With DFT-r2SCAN, we obtain for Y4CrOS6 (No. 31) a formation energy relative to the convex hull of 60 meV per atom, a cohesion energy of 5.70 eV/atom and a calculated density of 4.39 g/cm3.